4H-silicon carbide, nearest-neighbor N_C–O_C pair, on the hexagonal site of C and the hexagonal site of C, net spin 0 μB at charge +3 and 1 μB at charge +2
functional: r2SCAN meta-GGA
remark: the pair isn't bound at some charges; such energies were too low in their lab check
vertical emission energy for radiative capture of an electron by the defect in charge state +3: 0.92 eV
vertical photoionization energy for electron emission from charge state +2: 2.48 eV
E_em^vert (h⁺ capture, initial q = +2): 0.13 eV
vertical photoionisation energy for hole release from charge state +3: 1.69 eV